Computed values

When the second intermediate in the aqueous cleavage of the W-N bond of WO2(OH)-NHWO2OH (a cluster model of the oxidised surface of a nitride of W) by H3PO4 (3 further explicit waters, etchant at 1 mol/L, a path on which the metal first binds the new group; at this point: with the bond whole and a new group other than water on the metal) is calculated with B3LYP-D4/C-PCM, the W-N distance (bond to the leaving group) is 2.214 Å.